First-principles data

Formula; Symmetry; Case; Theory; Result
Si2GeSn; #115; -2% uniaxial deformation along [001]; HSE06@PBE; calculated energy band gap 0.64 eV
ZrSiGe2; #38; -; PET-OMat-S (machine-learned potential); bulk modulus 84 GPa